| Formula | Symmetry | Method | Volume [Å³ per atom] |
|---|---|---|---|
| Ti₃Ir₂PdGaAl₂ | No. 38 | GGA-PBEsol | 15.0 |